Simulation summary

crystal; system; method; remark; result
Si_DB–Cl complex (Si back-bonded to Ge, O and Si) close to the interface of the HfO2/SiO2 bilayer with Si0.5Ge0.5(001) fully strained to Si; Si0.5Ge0.5 side, 0.6 Å from interface 1, i.e. the upper (001) face of Si0.5Ge0.5 meeting SiO2; r²SCAN; "one site in one model; the site was built around H, so may be tight; a lower structure may be missing; not checked against measurements"; "energy change upon passivation, with atoms supplied by or released as Cl2 molecules and the Fermi energy at the center of the Si0.5Ge0.5 bandgap (negative when exothermic) -2.68 eV; passivation reaction energy (negative if exothermic) from HCl, releasing 1/2 H2 (Fermi level at mid-gap of Si0.5Ge0.5) -1.71 eV"
As dangling bond (backed by one Al, one Ga and one In) with added Cl near the interface of Al2O3 on As-terminated In0.5Ga0.5As(001); interface 2: In0.5Ga0.5As(001)/Al2O3, lower In0.5Ga0.5As face, As termination, 0.8 Å into In0.5Ga0.5As; HSE06; "one site in one model; the defect moves or rebonds away from this site; the site was built around H, so may be tight; a lower structure may be missing; the passivant doesn't stay bonded at the defect; includes a wider rearrangement of the stack; not checked against measurements"; "energy change upon passivation, with atoms supplied by or released as Cl2 molecules and the Fermi energy at the center of the In0.5Ga0.5As bandgap (negative when exothermic) -1.15 eV; passivation reaction energy (negative if exothermic) from HCl, releasing 1/2 H2 (Fermi level at mid-gap of In0.5Ga0.5As) -0.17 eV"
an O vacancy with added Cl near the interface of amorphous HfO2 on amorphous In2O3; 0.6 Å into the amorphous In2O3 from interface 1; HSE06; "one site in one model; a lower structure may be missing; not checked against measurements"; "reaction energy for defect passivation using Cl2 molecules as source or sink of atoms, Fermi level at the middle of the amorphous In2O3 band gap (exothermic negative) -0.12 eV; passivation reaction energy with HCl as source and 1/2 H2 as by-product, EF at mid-gap of amorphous In2O3 (negative if exothermic) 0.86 eV"